## gas-phase reaction TiI3 → TiI2 + I
CCSD(T)//PBE0-D3(BJ) results
bond dissociation enthalpy at 298 K: 288.6 kJ mol⁻¹

## gas-phase reaction ZnMe(OiPr) → ZnMe + OiPr
PBE0-D3(BJ) results
remark: not checked against measurements
bond dissociation enthalpy at 298 K: 352.1 kJ mol⁻¹
reaction entropy change at 298 K, 1 bar: 158 J/(mol K)

## gas-phase reaction SbCl3(NMe3) → SbCl3 + NMe3
ωB97M(2)//PBE0-D3(BJ) results
remark: not checked against measurements
bond dissociation enthalpy at 298 K: 60.8 kJ mol⁻¹

## the gas-phase reaction SiF(OH)3 → Si(OH)3 + F
r2SCAN-D4//PBE0-D3(BJ) results
bond dissociation enthalpy at 298 K: 665.0 kJ mol⁻¹

## gas-phase reaction HfI(OMe)3 → Hf(OMe)3 + I
r2SCAN-D4//PBE0-D3(BJ) results
remark: not checked against measurements
bond dissociation enthalpy at 298 K: 367.4 kJ mol⁻¹

## the gas-phase reaction AlMeCl2(C2H4) → AlMeCl2 + C2H4
r2SCAN-D4//PBE0-D3(BJ) results
remark: this method missed its lab check
bond dissociation enthalpy at 298 K: 45.6 kJ mol⁻¹

## gas-phase reaction Si(GeH3)(OMe)3 → Si(OMe)3 + GeH3
PBE0-D3(BJ) results
bond dissociation enthalpy at 298 K: 311.8 kJ mol⁻¹
reaction entropy change at 298 K, 1 bar: 159 J/(mol K)

## gas-phase reaction AlMe3(OMe2) → AlMe3 + Me2O
r2SCAN-D4//PBE0-D3(BJ) results
remark: this method missed its lab check
bond dissociation enthalpy at 298 K: 82.8 kJ mol⁻¹

## the gas-phase reaction ZrCp2I2 → ZrCp2I + I
ωB97M-V//PBE0-D3(BJ) results
remark: not checked against measurements
bond dissociation enthalpy at 298 K: 269.8 kJ mol⁻¹
reaction Gibbs energy, ΔrG, at T = 298 K and p = 1 bar: 228 kJ mol⁻¹
reaction Gibbs energy, ΔrG, at T = 500 K and p = 1 bar: 198 kJ mol⁻¹
reaction Gibbs energy, ΔrG, at T = 700 K and p = 1 bar: 170 kJ mol⁻¹

## gas-phase reaction HfF(OH)3 → HfF(OH)2 + OH
ωB97M(2)//PBE0-D3(BJ) results
remark: not checked against measurements
bond dissociation enthalpy at 298 K: 542.7 kJ mol⁻¹

## gas-phase reaction SiH3F → SiH3 + F
CCSD(T)//PBE0-D3(BJ) results
bond dissociation enthalpy at 298 K: 626.1 kJ mol⁻¹

## gas-phase reaction WCl5(OMe) → WCl5 + OMe
r2SCAN-D4//PBE0-D3(BJ) results
remark: not checked against measurements; spin-orbit coupling is treated only roughly
bond dissociation enthalpy at 298 K: 280.1 kJ mol⁻¹